DFT results

At the r2SCAN level, O at the Σ19 symmetric tilt grain boundary of bcc W with boundary plane (116) and tilt axis [1-10] (most stable solute configuration, Γ = 1/0.62 atoms/nm²) shows a minimum O-W distance from the solute of 2.01 angstrom, a Bader charge of the O solute of -1.27 e and a volume of the Voronoi polyhedron around the O solute of 13.3 Å3.